pristine Ge(100) in the p(2×2) buckled-dimer reconstruction after an uptake of 0.8 HCl nm⁻², recoil ejection of H from the surface, H atom 0.52 Å below the topmost atom, with 1 H-Ge bond to the surface, recoil along the outward surface normal, 1.28 nm² cell, 0 K / r²SCAN / hydrogen–germanium bond length to the surface before the kick 1.55 Å / Bader partial charge on the recoil hydrogen atom before it is kicked -0.27 e